At the LAK on r2SCAN+rVV10 geometries level, Re-doped 2H-MoSe₂ (P63/mmc) with 4.17% of Mo sites substituted (6.7×10²⁰ cm⁻³) (layered bulk, periodic dopants (q = 0), undoped r2SCAN+rVV10 cell, w/o SOC) (remark: not checked against measurements) shows a fraction of the conduction band edge state on rhenium of 7.8 % and a minority-spin CBM minus majority-spin CBM of 0.025 eV.